Crystal; System; Theory; Remark; Adsorption energy before reaction (negative if bound) [eV]; Reaction energy (from the separated reactants to the product) [eV]
(101)-oriented α-cristobalite SiO2 with 4.9 single surface silanol groups per square nanometer; etch step (*O)3SiF + SF4(g) → (*O)2SiF2 + *OSF3 (SF4 breaking the Si-O back bond), supercell cross-section 1.63 nm²; HSE06-D3(BJ)//r2SCAN+rVV10 with a CCSD(T) cluster correction; not checked against measurements; -0.52; 0.57